First-principles data

DFT-PBEsol gives MgZnSc4Se8 [F-43m] (-0.5% biaxial strain parallel to (001)) an elastic strain energy of 0.290 meV atom⁻¹ and a mean in-plane normal stress in the tension-positive convention of -0.336 GPa. DFT (r2SCAN) gives RhSn2 [I4/mcm] (+2% biaxial strain in the (110) plane, other dimensions held) (remark: doubtful) an elastic strain energy of 12.16 meV atom⁻¹. PET-OMat-S (machine-learned potential) predicts that ScPdSn [P-62m] (uniaxial [0001] strain of +2%, laterally clamped) has an elastic strain energy of 3.093 meV atom⁻¹ and a uniaxial stress σ (positive in tension) of 2.436 GPa. DFT (r2SCAN) gives Ag6Ge2O7 [P21] (under uniaxial strain of -1% in the [001] direction) an elastic strain energy of 0.119 meV atom⁻¹ and a uniaxial stress σ (positive in tension) of -0.271 GPa.